First-principles data

Crystal & Method & Remark & Result \\
\hline
P$\bar{3}$m1 Li$_{2}$CeP$_{2}$(0001)/F$\bar{4}$3m InP(111)A, lattice match 2 & r2SCAN+rVV10 & - & W$_{sep}$ 0.975 J m-2; smallest cross-interface atomic separation 2.43 Å; interface dipole (ID) -1.43 eV \\
Fm$\bar{3}$m PbS(100)/F$\bar{4}$3m ScPdSb(100) & r2SCAN+rVV10 & - & W$_{sep}$ 1.00 J m-2; smallest cross-interface atomic separation 2.51 Å; interface dipole (ID) -0.695 eV \\
Fm$\bar{3}$m Pt(110)/Pm$\bar{3}$m Pd$_{3}$Sn(110), lattice match 3 & r2SCAN+rVV10 & - & W$_{sep}$ 4.32 J m-2; smallest cross-interface atomic separation 2.73 Å; work function of Pt minus that of Pd$_{3}$Sn 1.10 eV \\
Ta$_{4}$Co$_{2}$PdSe$_{12}$ bilayer & r2SCAN+rVV10 & this method failed a lab check: work of separation & work of separation W$_{sep}$ 0.343 J m-2 \\
Pnma LaScO$_{3}$(100)/Pm$\bar{3}$m KZnF$_{3}$(110) & r2SCAN+rVV10 & - & W$_{sep}$ 2.15 J m-2; smallest cross-interface atomic separation 1.94 Å; interface dipole (ID) -0.557 eV \\
F-43m BP(110) on F-43m ZnTe(110) & r2SCAN+rVV10 & - & W$_{sep}$ 0.723 J m-2; smallest cross-interface atomic separation 2.33 Å; interface dipole (ID) 0.824 eV \\
Im$\bar{3}$m Mo(100)/I$\bar{4}$2d CuAlTe$_{2}$(001) & r2SCAN+rVV10 & this method failed a lab check: work of separation & W$_{sep}$ 2.49 J m-2 \\
Fm$\bar{3}$m MgO(100)/Pnma SrHfO$_{3}$(010) & r2SCAN+rVV10 & - & W$_{sep}$ 2.01 J m-2; smallest cross-interface atomic separation 2.11 Å; interface dipole (ID) -0.440 eV \\
Amm2 BaTiO$_{3}$(100)/Fm$\bar{3}$m SrF$_{2}$(110), lattice match 2 & r2SCAN+rVV10 & - & W$_{sep}$ 1.38 J m-2; smallest cross-interface atomic separation 1.98 Å; interface dipole (ID) 1.18 eV \\
Fm$\bar{3}$m Rh(110)/F$\bar{4}$3m GaSb(110), lattice match 2 & r2SCAN+rVV10 & this method failed a lab check: work of separation & W$_{sep}$ 3.37 J m-2 \\
P63/mmc C(0001) on R3c BaB2O4(11-20) & r2SCAN+rVV10 & this method failed a lab check: work of separation & W$_{sep}$ 0.365 J m-2 \\
I4/mmm ZrH$_{2}$(101)/P$\bar{4}$m2 Si$_{3}$Ge(210) [diamond structure (310)] & r2SCAN+rVV10 & this method failed a lab check: work of separation & W$_{sep}$ 1.85 J m-2 \\
P6$_{3}$/mmc Hf(10$\bar{1}$0)/P2$_{1}$/c Ba$_{2}$TiO$_{4}$(001), lattice match 2 & r2SCAN+rVV10 & this method failed a lab check: work of separation & W$_{sep}$ 1.42 J m-2 \\
Pbcn W$_{2}$C(010)/Pm$\bar{3}$m TbMg(111) & r2SCAN+rVV10 & - & W$_{sep}$ 4.24 J m-2; smallest cross-interface atomic separation 2.17 Å \\
P6$_{3}$mc GaN(11$\bar{2}$0)/Pnma MoO$_{3}$(100) & r2SCAN+rVV10 & - & W$_{sep}$ 0.814 J m-2; smallest cross-interface atomic separation 2.00 Å; interface dipole (ID) -0.604 eV \\
P4/mmm Ca$_{3}$BN$_{3}$(110)/Cmc2$_{1}$ Zn$_{2}$PN$_{3}$(100) & r2SCAN+rVV10 & - & W$_{sep}$ 1.58 J m-2; smallest cross-interface atomic separation 2.05 Å; interface dipole (ID) -1.98 eV \\